Simulation summary

Ga<sub>5</sub>P<sub>4</sub>Sb in R3m, at 6 GPa / PET-MAD-S 1.6 (machine-learned potential) / frequency of the lowest Γ-point optical mode (negative values denote imaginary frequencies): 40.26 1/cm
PtN<sub>2</sub>O<sub>2</sub> in R-3m / r2SCAN+D3(BJ) / frequency of the lowest Γ-point optical mode (negative values denote imaginary frequencies): 54.97 1/cm
Al<sub>5</sub>N<sub>2</sub>PSbAs in Cm / PET-MAD-S 1.6 (machine-learned potential) (remark: doubtful: the cells may differ in a second way, such as a distortion that only some of them made, so their differences needn't come from the stated change) / frequency of the lowest Γ-point optical mode (negative values denote imaginary frequencies): 77.26 1/cm
Mg<sub>3</sub>Er in Fm-3m / PBEsol / frequency of the lowest Γ-point optical mode (negative values denote imaginary frequencies): 152.8 1/cm
Mo2IrNi in Pmmm / MACE-MPA-0 (machine-learned potential) / frequency of the lowest Γ-point optical mode (negative values denote imaginary frequencies): 98.51 1/cm
La4Ag3Zn in P4/mmm, at 8 GPa / r2SCAN / frequency of the lowest Γ-point optical mode (negative values denote imaginary frequencies): 43.82 1/cm
TaMoGe2Si2 in Amm2 / SevenNet-l3i5 (machine-learned potential) / frequency of the lowest Γ-point optical mode (negative values denote imaginary frequencies): 73.76 1/cm
BiInSb<sub>2</sub>S<sub>6</sub> in Cm, at 8 GPa / rVV10 / frequency of the lowest Γ-point optical mode (negative values denote imaginary frequencies): 59.48 1/cm
CsZnAs in P-6m2 / PBEsol / frequency of the lowest Γ-point optical mode (negative values denote imaginary frequencies): 61.04 1/cm / direction-averaged lattice contribution to the thermal conductivity at room temperature: 2.689 W/mK / lattice thermal conductivity κ<sub>⊥</sub> (normal to c) at room temperature: 3.244 W/mK / c-axis component of the lattice thermal conductivity tensor at room temperature: 1.578 W/mK / isotropic average of the lattice thermal conductivity tensor at room temperature in the absence of isotopic disorder: 2.719 W/mK
Ca<sub>3</sub>Cd<sub>2</sub>Cu<sub>2</sub>As<sub>4</sub> in P-3m1, -2.25% equibiaxial strain in (11-20), other strain components zero / r2SCAN / frequency of the lowest Γ-point optical mode (negative values denote imaginary frequencies): 51.98 1/cm
Sr<sub>3</sub>ZnGe<sub>3</sub>Si<sub>2</sub> in P-62m / MACE-MPA-0 (machine-learned potential) / frequency of the lowest Γ-point optical mode (negative values denote imaginary frequencies): -87.41 1/cm
MgCd<sub>3</sub>S<sub>4</sub> in P-43m / HSE06 / frequency of the lowest Γ-point optical mode (negative values denote imaginary frequencies): 58.44 1/cm
SrPbMgO2ICl in Cm, on the lattice of SrPbCdO2ICl / PBEsol / frequency of the lowest Γ-point optical mode (negative values denote imaginary frequencies): 52.51 1/cm
TiS<sub>3</sub> in Cmcm, biaxially strained by +0.75% in the (010) plane / r2SCAN+D3(BJ) / frequency of the lowest Γ-point optical mode (negative values denote imaginary frequencies): 72.10 1/cm
VFeCoIn in F-43m / SevenNet-l3i5 (machine-learned potential) (remark: not the ground state) / frequency of the lowest Γ-point optical mode (negative values denote imaginary frequencies): -60.54 1/cm
Ga2InAsSb2 in Imm2, +4.5% uniaxial strain along [001] / PET-MAD-S 1.6 (machine-learned potential) / frequency of the lowest Γ-point optical mode (negative values denote imaginary frequencies): 51.34 1/cm
Ca<sub>3</sub>CuAg<sub>2</sub> in P4/mmm / HSE06 / frequency of the lowest Γ-point optical mode (negative values denote imaginary frequencies): 54.15 1/cm
HfMoS<sub>3</sub>Te in P3m1, biaxially strained by -0.8% in the (0001) plane / rVV10 / frequency of the lowest Γ-point optical mode (negative values denote imaginary frequencies): 22.07 1/cm
MgZnS2 in Pna21, -0.5% biaxial strain in the (001) plane / PBEsol / frequency of the lowest Γ-point optical mode (negative values denote imaginary frequencies): 70.17 1/cm / ⟨ε<sub>∞</sub>⟩: 4.987 / static refractive index n(0) averaged over directions: 2.233
Ta2Ti2GeSi in P4mm / PET-OMAD-S (machine-learned potential) / frequency of the lowest Γ-point optical mode (negative values denote imaginary frequencies): 72.72 1/cm
Y<sub>2</sub>Se<sub>3</sub> in R-3c, using the Sc<sub>2</sub>Se<sub>3</sub> cell parameters / PBEsol / frequency of the lowest Γ-point optical mode (negative values denote imaginary frequencies): -48.67 1/cm
Zr<sub>4</sub>PdAg<sub>3</sub> in P4/mmm / PBEsol / frequency of the lowest Γ-point optical mode (negative values denote imaginary frequencies): 53.66 1/cm / phonon-limited basal-plane resistivity at room temperature: 22.52 μΩ-cm / phonon-limited electrical resistivity ρ<sub>c</sub> at room temperature: 37.72 μΩ-cm / EPC constant λ: 0.742 / 300 K electron mean free path: 3.469 nm
CaZrO<sub>3</sub> in R-3 / r2SCAN+D3(BJ) / frequency of the lowest Γ-point optical mode (negative values denote imaginary frequencies): 164.2 1/cm / ⟨ε<sub>∞</sub>⟩: 3.826 / static refractive index n(0) averaged over directions: 1.956 / birefringence Δn (n<sub>e</sub> − n<sub>o</sub>): -0.130; vs measured: CaZrO3 (orthorhombic perovskite, Pnma): refractive index = 2.06 (at 589 nm, greatest principal value)
ScIn<sub>2</sub>GaN<sub>4</sub> in Pmm2 / PBEsol / frequency of the lowest Γ-point optical mode (negative values denote imaginary frequencies): -106.1 1/cm